We ran DFT-PBEsol on a thin film exposing the (110) face of TiTaMnIr (thickness t ≈ 9 Å) (remark: doubtful) and found that its magnetic moment is 0.0 μB per atom.
We ran DFT-PBEsol on the (100) surface of WRhPt [Imm2] (6.8 Å film) and found that its surface energy is 3.0 J/m².
When a (110)-oriented Hf₂InB₂ surface [Cmmm] (slab thickness = 12.1 Å) is calculated with DFT-HSE06, the work function is 3.6 eV.
We ran rev-vdW-DF2 on a neutral K vacancy in K2Ag2ZrTe4 [C2] (36-atom cell) and found that its calculated widest gap near the Fermi level is 1.346 eV and its calculated gap between filled and empty levels is 0.000 eV.
We ran DFT-HSE06 on a (111)-oriented molybdenum dioxide surface [Fm-3m] (slab thickness = 8.5 Å) and found that its largest spin moment on one atom is 1.423 μB.
When Sc₂Pd₁₂BiSb [I4/mmm] is calculated with DFT-PBEsol, the volume is 16 Å³ per atom.
When Li substituting for Si in 3C-SiC [F-43m] (1 in 27) is calculated with r²SCAN+D3(BJ), the calculated widest gap near the Fermi level is 0.404 eV and the calculated gap between filled and empty levels is 0.064 eV. When undoped SiC (β (cubic, diamond-type), F-43m) is measured, the band gap is 2.2 eV.
When Cl substituting for B in Sc2Rh4Pt2B [I4/mmm] (1 in 4) is calculated with DFT-r2SCAN, the substitution energy is 4.8 eV.
We ran PET-MAD-S 1.6 (machine-learned potential) on the (11-20) surface of PtAu3 [P-6m2] (5.6 Å film) and found that its surface energy is 1.3 J/m².
When a neutral Zn vacancy defect (VZn) (site 1 of 2) in Zr₄Zn₃Al [P4/mmm] (simulation box of 32 atoms) is calculated with DFT-PBEsol, the density of states within about 0.4 eV of the Fermi level is 0.806 states/eV per atom.
When Ti₉Fe₂Au₁₆ [Imm2] (pair in the middle configuration) is calculated with DFT-r2SCAN, the density of states within about 0.4 eV of the Fermi level is 0.428 states/eV per atom.
We ran DFT-r2SCAN on a (110)-oriented Ba₅Mg surface [P4/mmm] (slab thickness = 9.2 Å) and found that its density of states within about 0.2 eV of the Fermi level is 1.594 states/eV per atom.
We ran PBEsol+DMFT on Ba2MnPt3Sn4 [P-4m2] and found that its largest lasting moment of a d shell in the paramagnet is 3.640 μB and its largest instantaneous moment of a d shell is 3.752 μB.
We ran DFT-r2SCAN on a Be dopant on a Ga site (BeGa) in chromium gallium carbide MAX phase (1 out of 8) (remark: doubtful: the cells may be in different spin or electronic states, so their differences needn't come from the stated change) and found that its mean distance from the doped site to its 12 nearest neighbours is 2.706 Å.
We ran DFT-HSE06 on PdPt₅AlIn [Immm] and found that its density of states within about 0.4 eV of the Fermi level is 0.543 states/eV per atom, its shear modulus (Hill average) is 76.35 GPa, its Young's modulus (Hill average) is 205.5 GPa, its energy of mixing from Pd6AlIn and Pt6AlIn in the Fm-3m structure is -0.042 meV/atom, its Poisson's ratio (Hill average) is 0.346 and its longitudinal speed of sound in a polycrystal is 4.419 km/s.
When Hf5Te6Se2 [C2/m] is calculated with MACE-MPA-0 (machine-learned potential), the shear modulus (Hill average) is 17.14 GPa, the Young's modulus (Hill average) is 45.82 GPa, the highest zone-centre vibration of the computed cell is 193.3 cm⁻¹, the energy of mixing from Hf5Te8 and Hf5Se8 in the C2/m structure is 4.737 meV/atom, the Poisson's ratio (Hill average) is 0.337 and the longitudinal speed of sound in a polycrystal is 2.911 km/s.
We ran r²SCAN+rVV10 on a Pd dopant on a Hf site (PdHf) in 1T-hafnium ditelluride (1 out of 9) and found that its lattice constant a is 3.958 Å, its lattice constant c is 6.759 Å, its mean distance from the doped site to its 6 nearest neighbours is 2.762 Å and its change in volume per atom is -0.848 %.
When AgZnCdAlS₄ [I-4] is calculated with DFT-PBEsol, the longitudinal speed of sound in a polycrystal is 4.892 km/s, the transverse speed of sound in a polycrystal is 2.323 km/s and the elastic Debye temperature is 280.9 K.
We ran DFT-r2SCAN on a 2D sheet of TiNbMoS₆ and found that its work function is 6.2 eV.
When CaScHf₂N₄ [Imma] is calculated with DFT-PBEsol, the volume is 12 Å³ per atom.
When InGa5Sb3Bi2As [Pmm2] is calculated with BEEF-vdW (remark: doubtful: it includes the strain energy of another functional's geometry), the formation energy is -0.1 eV per atom.
We ran DFT-PBEsol on a neutral N vacancy defect (Va_N) in V₄CP₂N [P-3m1] (simulation box of 32 atoms) and found that its density of states within about 0.4 eV of the Fermi level is 0.542 states/eV per atom.
When Pt substituting for Ag in Y3Ag3SnSe8 [R-3m] (1 in 6) is calculated with DFT-HSE06 (remark: doubtful: it includes the strain energy of another functional's geometry), the substitution energy is 0.8 eV.
When a (010)-oriented YMoN₃ surface [P2₁/m] (slab thickness = 7.3 Å) is calculated with DFT-HSE06, the calculated smallest direct gap is 2.376 eV.